AcRu2Ge2 (space group I4/mmm) was studied in PBEsol, where its ΔEf equals -0.65 eV per atom.
LuBi₃O₆ (lutetium bismuth oxide) (space group R3̄) was studied in r²SCAN, where its ΔEf equals -1.86 eV per atom.
Within r²SCAN, BiO₆SbSr₂ (space group P2₁/c) is found to have a ΔEf of -2.24 eV per atom.
Within r²SCAN, ScCoGa (space group Pnma) is found to have a ΔEf of -0.48 eV per atom.
In2Ti2Mo2N3 (space group R-3m) was studied in r²SCAN, where its ΔEf equals -0.89 eV per atom.
sodium lanthanum sulfide (space group C2/m) was studied in r²SCAN, where its ΔEf equals -2.10 eV per atom.
Sc₃GaO₆ (scandium gallium oxide) (space group R3̄) was studied in r²SCAN, where its ΔEf equals -3.41 eV per atom.
the Pt-Ag compound PtAg₇ (space group Fm3̄m) was studied in r²SCAN, where its ΔEf equals -0.03 eV per atom.
SrIr₂BeB (strontium iridium beryllium boride) (space group Fdd2) was studied in PBEsol, where its ΔEf equals -0.48 eV per atom.
Ga4Al2O7 (space group Cmc21) was studied in HSE06, where its ΔEf equals -2.21 eV per atom.
Zr26Ni27Sn26Sb (space group F-43m) was studied in r²SCAN, where its ΔEf equals -0.71 eV per atom.
samarium tantalum oxynitride (space group Pmn2₁) was studied in r²SCAN, where its ΔEf equals -2.21 eV per atom.
CdZnF4 (space group I41/a) was studied in r²SCAN, where its ΔEf equals -2.52 eV per atom.
Within PBEsol, Sc₄Hf₃O₁₂ (scandium hafnium oxide) (space group P1̄) is found to have a ΔEf of -3.59 eV per atom.
Within r²SCAN, AsLiO₆Te (space group R3) is found to have a ΔEf of -1.36 eV per atom.
CaLaCoNiAl4 (space group P21/m) was studied in PBEsol, where its ΔEf equals -0.49 eV per atom.
Within r²SCAN, Ag2InO2 (space group R-3m) is found to have a ΔEf of -0.92 eV per atom.
CuAu-ordered GaSb₀.₅As₀.₅ was studied in r2SCAN+rVV10, where its ΔEf equals -0.28 eV per atom.
Within r²SCAN, CrHg₈P₁₅ (chromium mercury phosphide) (space group P3m1) is found to have a ΔEf of 0.05 eV per atom.
Within r²SCAN, Y₄GaN₃ (yttrium gallium nitride) (space group P6₃/mmc) is found to have a ΔEf of -1.58 eV per atom.
CdBeSi2N4 (space group I-4) was studied in HSE06, where its ΔEf equals -0.79 eV per atom.
Within r²SCAN, Ir₂₈Zn₂₈B (iridium zinc boride) (space group P3) (no spin) is found to have a ΔEf of -0.20 eV per atom.
Within r2SCAN+U, Co8(TeO4)(SO4)7 (space group Cmm2) is found to have a ΔEf of -1.48 eV per atom.
CdNa₂Se₄Si (space group C2) was studied in HSE06+D3, where its ΔEf equals -0.89 eV per atom.